## tetragonal perovskite SrRuO$_{3}$ (#140), -2.4% equibiaxial strain in (100)
GGA-PBEsol results
total magnetic moment per atom: 0.31 Bohr magnetons per atom
observed: unstrained SrRuO3 (orthorhombic perovskite, Pnma): saturation moment per atom = 0.28 μB

## KNaNiF$_{4}$ (#42), -2% equibiaxial strain in (110)
r²SCAN results
average volume per atom: 13.5 Å³/atom

## CuGeAl2S5 (P3m1)
LAK results
remark: doubtful: it includes the strain energy of another functional's geometry
E$_{f}$: -0.66 eV/atom

## SnSi$_{5}$ (#156)
GGA-PBEsol results
incompressibility: 79 GPa

## cubic perovskite BaZrO$_{3}$, +2.4% equibiaxial strain in (110)
GGA-PBE results
strain energy E$_{s}$: 14.65 meV atom⁻¹
average in-plane stress (tensile positive): 6.469 GPa

## Cd$_{7}$ZnSe$_{8}$ (#156)
PBE+D3(BJ) results
electron effective mass m*: 0.07 m0

## InAlCO (#156), (0001) biaxial strain, ε$_{∥}$ = +2.4%, ε$_{⊥}$ = 0
GGA-PBEsol results
remark: doubtful: the average over energy may be far from the value at the Fermi level itself, and can even change the other way
near-Fermi-level density of states (DOS, window half-width ≈ 0.2 eV): 0.149 states/eV per atom

## V$_{3}$Ni$_{20}$B$_{6}$ (#225)
GGA-PBE results
largest local spin magnetic moment μ$_{spin}$: 0.000 Bohr magnetons

## ScSnSe$_{2}$I (#119)
GGA-PBE results
E$_{f}$: -0.90 eV/atom

## CeAl$_{4}$ (#139)
r²SCAN results
calculated electronic band gap: 0.00 eV

## Cd$_{2}$Mg$_{3}$Se$_{2}$Te$_{3}$ (#8)
revPBE results
remark: doubtful
harmonic mean of the directional hole effective masses: 0.391 m0

## Nb$_{3}$Mo$_{3}$AgAl (#25), uniaxially strained by -1.2% along [010]
r²SCAN results
a: 5.109 Å
b lattice parameter: 5.050 Å
unit-cell parameter c: 5.089 Å
crystal density: 8.871 g/cc
average nearest-neighbor distance: 2.557 Å
shortest Mo–neighbor distance in the first coordination shell: 2.433 Å

## CoAg$_{3}$ (#47)
r²SCAN results
total magnetic moment per atom: 0.50 Bohr magnetons per atom

## MnFe2Ni5 (C222)
LDA results
near-Fermi-level density of states (DOS, window half-width ≈ 0.2 eV): 1.100 states/eV per atom
degree of spin polarisation around E$_{F}$: -20.91 %
largest local spin magnetic moment μ$_{spin}$: 2.588 Bohr magnetons

## InBP2 (P3m1)
PET-OMAD-S (machine-learned potential) results
incompressibility: 89 GPa

## L10 NiFe
EAM (force field) results
remark: without LO-TO splitting
highest phonon wavenumber at q = 0 (without LO–TO splitting): 297 cm-1

## La$_{2}$AlAs$_{3}$ (#187)
revPBE results
near-Fermi-level density of states (DOS, window half-width ≈ 0.2 eV): 0.477 states/eV per atom

## SnGeSSe, two-dimensional (2D) nanosheet, uniaxial strain of -1% parallel to the shortest primitive vector
WC results
ionisation energy: 4.60 eV

## TiTaAl$_{2}$ (#47), P = 1.5 GPa
GGA-PBEsol results
a: 2.804 Å
b lattice parameter: 4.056 Å
unit-cell parameter c: 5.583 Å
crystal density: 7.395 g/cc
average nearest-neighbor distance: 2.781 Å
shortest Al–neighbor distance in the first coordination shell: 2.770 Å

## Hf$_{2}$ZrO$_{6}$ (#164)
HSE06@PBE results
calculated min. direct gap: 5.610 eV

## NbSiC$_{2}$ (#160), uniaxial strain ∥ [1$\bar{1}$00]: +1.5%, transverse dimensions constant
GGA-PBEsol results
near-Fermi-level density of states (DOS, window half-width ≈ 0.2 eV): 0.447 states/eV per atom
average electron speed at the Fermi level: 3.462 10⁵ m/s
strain energy E$_{s}$: 2.667 meV atom⁻¹
σ (uniaxial, tension positive): 5.526 GPa

## Mg$_{4}$HfN$_{4}$ (#215)
GGA-PBE results
average volume per atom: 13.2 Å³/atom

## SnGeTe$_{2}$ (#8)
optB86b-vdW results
remark: doubtful: it includes the strain energy of another functional's geometry
E$_{f}$: -0.22 eV/atom

## LuGaYN$_{3}$ (#44), P = 12 GPa
HSE06@PBE results
calculated electronic band gap: 2.17 eV

## CdBeSSe (P3m1)
PET-OMAD-S (machine-learned potential) results
frequency of the lowest Γ-point optical mode (negative values denote imaginary frequencies): 37.15 cm-1

## CrSi2-type VGe$_{2}$
MACE-MPA-0 (machine-learned potential) results
average volume per atom: 14.6 Å³/atom

## Cs2AgInCl6 double perovskite, +1% [111] uniaxial strain
HSE06@PBE results
calculated electronic band gap: 2.26 eV

## HfVO$_{4}$ (#7), ferromagnetic
GGA-PBEsol results
near-Fermi-level density of states (DOS, window half-width ≈ 0.4 eV): 0.348 states/eV per atom
degree of spin polarisation around E$_{F}$: 97.24 %
largest local spin magnetic moment μ$_{spin}$: 0.752 Bohr magnetons

## MnPS$_{3}$ (#12)
PBE+D2 results
total magnetic moment per atom: 0.00 Bohr magnetons per atom

## MgCdZn$_{2}$Se$_{4}$ (#38)
GGA-PBEsol results
calculated min. direct gap: 1.191 eV

## IrPtSi2 (Pmn21), +0.5% uniaxial strain along [100]
GGA-PBEsol results
calculated electronic band gap: 0.00 eV

## senarmontite (Sb$_{2}$O$_{3}$), +0.5% equibiaxial strain in (001)
rev-vdW-DF2 results
electron effective mass m*: 0.57 m0